Sn5Fe (space group I4/mcm) by LDA (remark: doubtful: it includes the strain energy of another functional's geometry) -> formation energy per atom 0.1 eV per atom